Simulation summary

ordered CdGe0.5Si0.5P2 (No. 82) was studied in SOGGA, where its volume per atom equals 21 Å3/atom. Within PET-MAD-S 1.6 (machine-learned potential), In5N2PSbAs (Cm) is found to have a volume per atom of 23 Å3/atom. Within MACE-MPA-0 (machine-learned potential), PdCs2H6 (No. 225) is found to have a volume per atom of 20 Å3/atom. VKBr5Cl (No. 44) was studied in vdW-DF3-opt1, where its volume per atom equals 30 Å3/atom.